WNi3Zn2 (P4/mmm)
functional: r2SCAN
resistivity from phonons at 300 K (in the basal plane): 12.01 μΩ cm
resistivity from phonons at 300 K (along c): 12.19 μΩ cm
electron-phonon coupling constant λ: 0.266
electrons' mean free path at 300 K: 9.854 nm